monoclinic ordered ZnSb₁.₅As₀.₅ (space group P2₁/c) by r²SCAN → theoretical band gap Eg 0.26 eV
tetragonal Al₂GeSe (space group I4̄2d) by HSE06 → formation energy from the elements -0.43 eV atom⁻¹
TiGeO4 (space group Pmmm) by r²SCAN → formation energy from the elements -2.55 eV atom⁻¹
Bi2MoO6 (space group Pca21) by r2SCAN with independent particles and HSE06's gap, at 589 nm → optical birefringence at λ = 589 nm (provided ħω is below the direct bandgap) 0.115, index of refraction at λ = 589 nm (if hν is below the direct bandgap) 2.49
orthorhombic AlAgMg (space group Cmcm) by r²SCAN → r2SCAN square-wire resistivity ρ (w = 8 nm, T = 300 K) 31.0 μΩ·cm
monoclinic WInO₄ (space group C2/m) by PBEsol → formation energy from the elements -1.90 eV atom⁻¹
Mg3VS4 (space group Pm-3m), (210) surface by r2SCAN+rVV10 → surface formation energy 0.97 J/m2
orthorhombic NiCoP₄ (space group P2₁2₁2) by PBEsol → density ρ 5.10 g cm⁻³, energy relative to competing phases 34 meV/atom, DOS(EF) 0.19 per eV per atom
rhombohedral IrPt₃NaCs₂Te₆ (space group R3̄m), temperature: 300, bands: hse06, carriers: holes, doping: 19 by AMSET without the carriers' screening of phonons (r2SCAN's bands fitted to HSE06's, with spin-orbit coupling) → p-type carrier mobility at room temperature computed with AMSET 33 cm2/V·s, hole mobility μh at room temperature along the second-highest-mobility axis (AMSET) 39 cm2/V·s, POP share of the total hole scattering rate at room temperature (pure crystal) 91 %, hole POP scattering rate at room temperature (undoped crystal) 64.2 per ps, AMSET-calculated mobility at room temperature for a hole concentration of 10¹⁹ cm⁻³ 24 cm2/V·s, AMSET electrical conductivity at room temperature for a hole concentration of 10¹⁹ cm⁻³ 39 S/cm
tetragonal iron tetrafluoride (space group I4₁md), (011) facet by r²SCAN (remark: may be polar) → surface formation energy 0.29 J/m2
WMo (space group Cmmm) by r²SCAN → atomic volume 15.8 Å^3/atom
rhombohedral rubidium lead fluoride (space group R3c) by r2SCAN+rVV10 → atomic volume 19.9 Å^3/atom
cubic scandium monotelluride (space group Fm3̄m) by r2SCAN+rVV10 → density ρ 5.70 g cm⁻³, energy relative to competing phases 76 meV/atom, E_coh 4.65 eV atom⁻¹, DOS(EF) 0.73 per eV per atom; vs measured: ScTe (hexagonal, P63/mmc): density 5.65 g/cm³ (298 K)
monoclinic LaYB₂O₆ (space group P2₁/c), (101̄) facet by r²SCAN → surface formation energy 0.97 J/m2
trigonal InSiSe₃ (space group P3̄1m), wavelength: 470, thickness: 400, diameter: 20, bias: 0.8, gap: HSE06, bands: semilocal by HSE06, with r2SCAN's spin-orbit correction → theoretical energy gap of the photodiode's absorbing layer 1.62 eV
hexagonal BeHfC (space group P6₃/mmc) by r²SCAN → bulk modulus B0 225 GPa
orthorhombic ordered Sn₀.₅Ge₀.₅S (space group Pmc2₁) by r2SCAN+rVV10 → bulk modulus B0 33 GPa
hexagonal Ti₅PS₄ (space group P6̄m2), (101̄2) facet by PBEsol → surface formation energy 1.77 J/m2
ZnSi2C2 (space group R-3m) by r²SCAN → atomic volume 12.5 Å^3/atom
orthorhombic IrAuAg₂S₄ (space group Pbam) by r²SCAN → formation energy from the elements -0.27 eV atom⁻¹
rhombohedral ScTbSe₂ (space group R3̄m), (011̄8) facet by r²SCAN → surface formation energy 0.57 J/m2
tetragonal SnPbO₂ (space group P4mm) by r²SCAN → net magnetic moment μ 0.00 μB per atom
rhombohedral Ti₂ScNaO₆ (space group R3̄), gap: HSE06, wavelength: 589, thickness: 500 by r²SCAN → theoretical Kane energy parameter of the lowest vertical band-to-band transition 0.00 eV
cubic Mg₃PN (space group Pm3̄m) by Meep, on r2SCAN with the gap of HSE06 → flat-lens zone efficiency η under 633 nm illumination 80 %